First-principles data

formula & symmetry & theory & V/N [Å^3/atom] \\
\hline
monoclinic InSc$_2$Ag$_3$Se$_6$ & C2/m & r2SCAN+SOC & 26.9 \\